crystal; space group; system; functional; result; measured
BaSnP2S6; Pc, no. 7; -; r2SCAN+rVV10; E_f -0.91 eV atom⁻¹; -
Mg(HCO2)2; P21/c; -; DFT-r2SCAN; "ion-clamped dielectric constant 2.37; frequency of the lowest Γ-point optical mode 77 cm^-1; maximum zone-center phonon frequency with LO-TO splitting 3040 cm^-1"; -
SrCuSi; P213, no. 198; -; DFT-r2SCAN; "solar absorptance of a flat surface 49 %; −Re(ε)/Im(ε) at a wavelength of 555 nm 0.00; reflectance at 555 nm 52 %; T_vis (daylight, 10 nm thick film) 25 %; polarization-dependent reflectance difference (555 nm) 0 points; principal plasma energy ratio ħω_p,mid/ħω_p,max 1"; -
Be2AlF7; P63/m, no. 176; -; r2SCAN+rVV10; E_f -3.66 eV atom⁻¹; -
ThWB4; Cmmm, no. 65; -; DFT-r2SCAN; net spin moment 0.00 Bohr magnetons per atom; -
TlIBrF; P21/m, no. 11; -; rev-vdW-DF2; E_f -0.91 eV atom⁻¹; -
AlI3; P21/c; -; DFT-HSE06; calculated band gap E_g 4.04 eV; -
RbNa2Bi; P63/mmc; -; r2SCAN+rVV10; net spin moment 0.00 Bohr magnetons per atom; -
Rh5Sn7; I4mm, no. 107; -; DFT-r2SCAN; "theoretical density 9.46 g/cc; energy relative to competing phases -6 meV per atom; cohesion energy 4.62 eV atom⁻¹; D(E_F) 0.35 per eV per atom"; -
ThSbN; I4/mmm, no. 139; -; r2SCAN+rVV10; "theoretical density 8.72 g/cc; energy relative to competing phases 8 meV per atom; cohesion energy 6.14 eV atom⁻¹; D(E_F) 0.18 per eV per atom"; -
SrPd3Be2; P6/mmm, no. 191; -; DFT-PBEsol; average volume per atom 15.3 Å^3/atom; -
Ca2CuPS; P63/mmc, no. 194; temperature: 300; Boltzmann equation in PET-MAD, on a structure that the potential relaxed and DFT didn't; "isotropic average of the lattice thermal conductivity κ_l at 300 K from MLP-based BTE calculations 6.78 W/(m·K); maximum directional lattice thermal conductivity κ_lat at T = 300 K (BTE with MLIP force constants) 8.06 W/(m·K); lattice thermal conductivity along the least conductive direction at 300 K (BTE, machine-learned potential) 4.22 W/(m·K); ratio of maximum to minimum directional lattice thermal conductivity at 300 K from the Boltzmann transport equation with a machine learning interatomic potential 1.91; isotopically pure mean κ_L at 300 K (MLIP, BTE) 6.96 W/(m·K); phonon ⟨Γ/ω⟩ at 300 K (MLIP, BTE) 1.1 %"; -
NaMgF3; Pm-3m; -; r2SCAN, of the electrons alone, at long wavelengths; "refractive index anisotropy (Δn) 0.000; optical refractive index 1.369"; NaMgF3 (neighborite, Pnma): size of the birefringence = 0.003 (at 589 nm), refractive index = 1.364 (at 589 nm, mean, nearly isotropic)
ThHg3; Pm-3m; -; DFT-r2SCAN; E_f -0.23 eV atom⁻¹; -
CsAsO2; Pbcm, no. 57; -; DFT-r2SCAN; net spin moment 0.00 Bohr magnetons per atom; -
ScZrPt2; Fm-3m, no. 225; -; DFT-r2SCAN; net spin moment 0.00 Bohr magnetons per atom; -